Calculated properties

formula & system & functional & remark & isotropic ⁵⁷Fe hyperfine coupling constant A_iso [MHz] & ⁵⁷Fe dipolar hyperfine parameter A_dip (A∥ = A_iso + 2A_dip) [MHz] \\
\hline
wurtzite gallium(III) nitride & Fe-on-Ga substitution next to a Sn-on-Ga substitution, charge 0, spin 2, about Cs symmetry, nucleus: Fe with 4 N at 2.00 to 2.10 Å, part of the defect and with the most spin & HSE06 & transition-metal guests' couplings missed their lab check; the orbital term is left out, and may be large & -13.5 & 5.04 \\